Na3SbSeS3 [R3m], -0.75% biaxial strain in the (0001) plane / r²SCAN / electron effective mass: 0.85 m_0
Ga2AlN3 [P3m1], +1.5% biaxial strain in the (0001) plane / PBEsol / a: 3.206 Å / c: 15.25 Å / ρ_calc: 5.101 g/cm^3 / average nearest-neighbor distance ⟨d_NN⟩: 1.933 Å / distance from aluminum to the closest atom in its first coordination shell: 1.898 Å / longest center-to-vertex distance in the Al coordination polyhedron: 1.934 Å
willemite-II trisilicon tetranitride, +1.2% uniaxial strain along [111] / HSE06@PBE / computed band gap E_g: 5.46 eV; vs experiment: unstrained Si3N4 (amorphous): band gap = 5.0 eV (298 K)
zirconium chloride (ZrCl4) [P2/c], -2% uniaxial strain along [100] / PBE+D3(BJ) / total (electronic + ionic) dielectric constant: 6.1